First-principles data

Q: What does PBEsol give for N substituting for Ge in GeSi11 (R3) (1 in 4) (remark: doubtful)?
A: The total magnetization of the cell is 0.126 μB and the largest atomic spin magnetic moment is 0.007 μB.

Task: estimate the HISS result for a (100)-oriented MgZr3N4 surface (I4/mmm) (4.5 Å film) (remark: doubtful).
Answer: D(E) averaged from about 0.2 eV below to about 0.2 eV above E_F 0.306 states/eV per atom

Task: estimate the PBEsol result for a (10-11)-oriented FePt4 surface (R-3m) (7.1 Å film).
Answer: magnetization M 0.6 μ_B/atom

Q: What does HISS give for a (11-20)-oriented RbK5P2 surface (P3m1) (5.7 Å film)?
A: The E_vac − E_VBM is 2.1 eV.